Calculated properties

formula & system & theory & remark & result \\
\hline
the gas-phase reaction HfCpCl3 + SiH3OH → Hf(OSiH3)Cl3 + CpH & second reactant: a molecular model of a lone silanol, in its smallest model; surface modeled: silica & PBE0-D3(BJ)//ωB97X-D3(BJ) & not checked against measurements & H(products) − H(reactants) at 298 K 9.1 kJ/mol \\
gas-phase reaction Lu(NMe2)3 → LuH(NMe2)2 + MeN=CH2 & - & PBE0-D3(BJ) & not checked against measurements & molar enthalpy of reaction, Δ_rH_m, at 298 K 191.6 kJ/mol; reaction entropy at 298 K and 1 bar 171 J/(mol K) \\